Simulation summary

HSE06 gives AgMnSe2 [I-42d, no. 122] (remark: not the ground state) a density of electronic states g(E) within roughly 0.2 eV on either side of the Fermi level of 0.337 states/eV per atom, an electron spin polarization in an energy window around EF of -54.55 % and a maximum atom-resolved spin moment of 4.551 Bohr magnetons.

r2SCAN gives ZrPtGe [P63mc] a density of electronic states g(E) within roughly 0.2 eV on either side of the Fermi level of 0.236 states/eV per atom, a ρ × λ (directional average) of 54.02 10⁻¹⁶ Ω m², a bulk resistivity × MFP, basal plane of 53.60 10⁻¹⁶ Ω m² and a ρλ along the c-axis of 54.88 10⁻¹⁶ Ω m².

LDA predicts that Sr2NiAl2Ga [P-6m2] (on the lattice of Sr2PdAl2Ga) has a density of electronic states g(E) within roughly 0.2 eV on either side of the Fermi level of 0.722 states/eV per atom.

LDA predicts that V6PtGa [Pm-3, no. 200] (remark: doubtful) has a density of electronic states g(E) within roughly 0.2 eV on either side of the Fermi level of 1.443 states/eV per atom.

HSE12s gives Ta2V3Fe [R-3m, no. 166] a density of electronic states g(E) within roughly 0.2 eV on either side of the Fermi level of 0.451 states/eV per atom.

HSE12s gives B2 iron monosilicide (+1% biaxial strain in the (110) plane) (remark: doubtful: the average over energy may be far from the value at the Fermi level itself, and can even change the other way) a density of electronic states g(E) within roughly 0.2 eV on either side of the Fermi level of 0.051 states/eV per atom.

revTPSS gives CaAg2Ge2 [I4/mmm, no. 139] (+2% uniaxial strain along [110]) a density of electronic states g(E) within roughly 0.2 eV on either side of the Fermi level of 0.293 states/eV per atom.

TM gives TiNbAl4 [F-43m] (on the lattice of LuNbAl4) a density of electronic states g(E) within roughly 0.2 eV on either side of the Fermi level of 0.526 states/eV per atom.

LAK predicts that ordered AgInSe1.5S0.5 [Pm, no. 6] (+2% uniaxial strain along [010], other dimensions held) has a density of electronic states g(E) within roughly 0.2 eV on either side of the Fermi level of 0.034 states/eV per atom.

HSE06 predicts that ScVB4 [Immm, no. 71] has a density of electronic states g(E) within roughly 0.2 eV on either side of the Fermi level of 0.137 states/eV per atom.

PBEsol predicts that TiMoPt2Al4 [Pmmm] has a density of electronic states g(E) within roughly 0.2 eV on either side of the Fermi level of 0.716 states/eV per atom, a Hill-averaged shear modulus GH of 57.03 GPa, a Hill-averaged Young's modulus of 153.9 GPa, a VRH Poisson's ratio of 0.350, a polycrystalline longitudinal sound velocity of 5.234 km/s and a transverse acoustic velocity vT in polycrystalline form of 2.515 km/s.

PBEsol+SOC predicts that ZrTiPbN2 [Cmcm, no. 63] has a density of electronic states g(E) within roughly 0.2 eV on either side of the Fermi level of 0.324 states/eV per atom.

HSE06 gives SrAg5 [P6/mmm, no. 191] a density of electronic states g(E) within roughly 0.2 eV on either side of the Fermi level of 0.333 states/eV per atom.

HSE06 predicts that CaAlNbIr2 [I-4m2, no. 119] has a density of electronic states g(E) within roughly 0.2 eV on either side of the Fermi level of 0.616 states/eV per atom.

SG4 gives IrAl3 [P-3m1, no. 164] a density of electronic states g(E) within roughly 0.2 eV on either side of the Fermi level of 0.413 states/eV per atom, an intraband plasma frequency ωp (isotropic average) of 6.336 eV, a Drude ħω_p (ab-plane component) of 6.349 eV, a ħω_p,c of 6.310 eV, a ρ × λ (directional average) of 9.953 10⁻¹⁶ Ω m² and a bulk resistivity × MFP, basal plane of 10.07 10⁻¹⁶ Ω m².

optB86b-vdW gives Zr3CoNi2Zn3 [P-62m, no. 189] a density of electronic states g(E) within roughly 0.2 eV on either side of the Fermi level of 0.879 states/eV per atom and a maximum atom-resolved spin moment of 0.000 Bohr magnetons.

LDA gives TiRh2In [Fm-3m] a density of electronic states g(E) within roughly 0.2 eV on either side of the Fermi level of 0.921 states/eV per atom and an average Fermi velocity of 2.426 10⁵ m/s.

LDA predicts that Al4NP2Bi [P-4m2, no. 115] (on the lattice of Al4NP2Sb) has a density of electronic states g(E) within roughly 0.2 eV on either side of the Fermi level of 0.122 states/eV per atom.

vdW-DF-cx predicts that In2Te [Cmcm, no. 63] (-2% biaxial strain in the (100) plane) has a density of electronic states g(E) within roughly 0.2 eV on either side of the Fermi level of 0.381 states/eV per atom, an energy relative to the unstrained structure of 3.775 meV/atom and an average in-plane stress (tensile positive) of -1.070 GPa.

r2SCAN predicts that GaAl4N2As3 [R3m, no. 160] (+1.5% biaxial strain in the (0001) plane) has a density of electronic states g(E) within roughly 0.2 eV on either side of the Fermi level of 0.035 states/eV per atom, an energy relative to the unstrained structure of 4.708 meV/atom and an average in-plane stress (tensile positive) of 2.825 GPa.

r2SCAN gives HgPb2Sn2Te5 [Imm2, no. 44] a density of electronic states g(E) within roughly 0.2 eV on either side of the Fermi level of 0.246 states/eV per atom.

OFR2 gives Y3RuAl3Sn2 [P-62m, no. 189] (on the lattice of Sc3RuAl3Sn2) a density of electronic states g(E) within roughly 0.2 eV on either side of the Fermi level of 0.361 states/eV per atom.

LDA predicts that VAl [Cmcm, no. 63] has a density of electronic states g(E) within roughly 0.2 eV on either side of the Fermi level of 0.669 states/eV per atom and an average Fermi velocity of 2.867 10⁵ m/s.

HSE06 gives MgScZr [I4mm, no. 107] a density of electronic states g(E) within roughly 0.2 eV on either side of the Fermi level of 0.468 states/eV per atom and an average Fermi velocity of 4.070 10⁵ m/s.